Rh adatom on fcc Rh(331), extended 180-site supercell, bulk-truncated surface by GGA-PBEsol (remark: the same calculation in r2SCAN missed its lab check; a lower path may exist) => hopping barrier across [-110] 1.38 eV
a-In-Ga-Zn-O (In:Ga:Zn = 10:1:1) containing an H_i defect, 177-atom supercell, sample 4 by HSE06 (remark: a learned potential made the glass; the activation energy is too high, to judge by measurements) => long-range diffusion barrier relative to the most stable site, q = +1 1.48 eV